First-principles data

Within LAK with a full core hole on r²SCAN geometries, an O atom (of a hydroxyl; neighbours Ga at 1.93 Å (which has 4 O), Zn at 2.18 Å (4 O); H at 0.975 Å; 0.98 Å from the defect) at interstitial H (charge +1; as a hydroxyl; nearest metals Ga at 2.4 Å, Zn at 2.5 Å, Zn at 2.7 Å, Zn at 2.7 Å and Zn at 3.2 Å) in InGaZnO₄ (amorphous, low density, 4.75 g/cm³) (1 eV broadening applied, energy calibrant: measured ZnO peak) (remark: not checked against measurements; a learned potential made the glass) is found to have a cross section at the 1st of 2 maxima in the O K-edge NEXAFS spectrum of 1.34 Mb and an O K-edge XAS peak cross-section (peak 2 of 2) of 1.11 Mb.